First-principles data

Nb2CoFeS2 (Pm) by GGA-PBE => mean distance from the Fe site to its 7 nearest neighbours 2.563 Å